gaseous PCl2 (name: phosphorus dichloride) was studied in ωB97M-V without VV10//ωB97X-D3(BJ), where its electric dipole moment equals 0.66 D.
gaseous Se(OtBu)2 was studied in PBE0-D3(BJ), where its electric dipole moment equals 0.58 D, its HOMO energy, E_HOMO equals -6.10 eV, its theoretical HOMO-LUMO separation equals 5.70 eV, its vibrational zero-point energy equals 661.0 kJ/mol, its standard molar entropy at 298 K equals 491 J/(mol K) and its harmonic frequency of the strongest IR band equals 3140 cm⁻¹.
Within ωB97M-V without VV10//ωB97X-D3(BJ), gaseous Si(NMe2)3(OMe) (name: tris(dimethylamino)(methoxy)silane) is found to have an electric dipole moment of 0.99 D.
Within PBE0-D3(BJ), gaseous [HfF4]2 is found to have an electric dipole moment of 0.01 D, a HOMO energy, E_HOMO of -12.15 eV, a theoretical HOMO-LUMO separation of 10.78 eV, a vibrational zero-point energy of 45.5 kJ/mol, a standard molar entropy at 298 K of 506 J/(mol K) and a harmonic frequency of the strongest IR band of 490 cm⁻¹.